{"formula": "the gas-phase dissociation GaBr2⁺ → GaBr + Br⁺", "xc": "ωB97M-V//ωB97X-D3(BJ)", "remark": "not checked against measurements", "dissociation energy at 0 K [eV]": 5.31}
{"formula": "gas-phase bond cleavage in InH(OH)2⁻ yielding In(OH)2 + H⁻", "xc": "ωB97M-V//ωB97X-D3(BJ)", "remark": "not checked against measurements", "dissociation energy at 0 K [eV]": 3.00}
{"formula": "gas-phase dissociation Cu(nacnac)(NH3)⁺ → Cu(nacnac) + NH3⁺", "case": "nacnac: N,N'-dimethyl-2,4-pentanediiminato", "xc": "ωB97M-V//ωB97X-D3(BJ)", "remark": "not checked against measurements", "dissociation energy at 0 K [eV]": 4.89}
{"formula": "the gas-phase dissociation MeOCH2CH2OMe⁺ → CH3OCHCH2OCH3⁺ + H", "case": "parent molecule: 1,2-dimethoxyethane", "xc": "ωB97M-V//ωB97X-D3(BJ)", "remark": "not checked against measurements", "dissociation energy at 0 K [eV]": 1.40}
{"formula": "TaCl2⁻ + Br dissociation channel of isolated TaCl2Br⁻", "xc": "ωB97M-V//ωB97X-D3(BJ)", "remark": "not checked against measurements; a ground state's spin is unsure", "dissociation energy at 0 K [eV]": 3.87}
{"formula": "gas-phase dissociation MoCl5(NHMe)⁺ → MoCl5⁺ + NHMe", "xc": "ωB97M-V//ωB97X-D3(BJ)", "remark": "not checked against measurements; the ion is at best metastable", "dissociation energy at 0 K [eV]": 1.70}
{"formula": "the gas-phase dissociation CH2FO⁺ (rearranged) → HCHO + F⁺", "case": "parent molecule: fluoromethoxy radical", "xc": "ωB97M-V//ωB97X-D3(BJ)", "remark": "not checked against measurements", "dissociation energy at 0 K [eV]": 12.15}
{"formula": "gas-phase dissociation AlCpMe2⁺ → AlMe2 + Cp⁺", "xc": "ωB97M-V//ωB97X-D3(BJ)", "remark": "not checked against measurements", "dissociation energy at 0 K [eV]": 3.84}
{"formula": "the gas-phase dissociation ZnH(vinyl)⁺ → Zn(vinyl) + H⁺", "xc": "ωB97M-V//ωB97X-D3(BJ)", "remark": "not checked against measurements", "dissociation energy at 0 K [eV]": 7.71}
{"formula": "gas-phase dissociation GaCpCl2⁻ (rearranged) → GaCl2⁻ + Cp", "xc": "ωB97M-V//ωB97X-D3(BJ)", "remark": "not checked against measurements", "dissociation energy at 0 K [eV]": 0.95}
{"formula": "IrCl2(OH)⁻ + Cl dissociation channel of isolated IrCl3(OH)⁻", "xc": "ωB97M-V//ωB97X-D3(BJ)", "remark": "not checked against measurements", "dissociation energy at 0 K [eV]": 3.65}
{"formula": "the gas-phase dissociation Nb(NtBu)Br⁻ → NbBr + NtBu⁻", "xc": "ωB97M-V//ωB97X-D3(BJ)", "remark": "not checked against measurements", "dissociation energy at 0 K [eV]": 6.51}
{"formula": "gas-phase dissociation ZnEtCl⁻ → ZnEt + Cl⁻", "xc": "ωB97M-V//ωB97X-D3(BJ)", "remark": "not checked against measurements", "dissociation energy at 0 K [eV]": 1.27}
{"formula": "the gas-phase dissociation HfCl4(OH2)⁺ → HfCl4⁺ + H2O", "xc": "ωB97M-V//ωB97X-D3(BJ)", "remark": "not checked against measurements", "dissociation energy at 0 K [eV]": 1.87}
{"formula": "gas-phase dissociation Zr(OMe)4(NH3)⁺ → Zr(OMe)3(NH3) + OCH3⁺ (rearranged)", "xc": "ωB97M-V//ωB97X-D3(BJ)", "remark": "not checked against measurements", "dissociation energy at 0 K [eV]": 3.89}
{"formula": "F loss from RuHF2⁺ to give RuHF⁺ in the gas phase", "xc": "ωB97M-V//ωB97X-D3(BJ)", "remark": "not checked against measurements", "dissociation energy at 0 K [eV]": 3.12}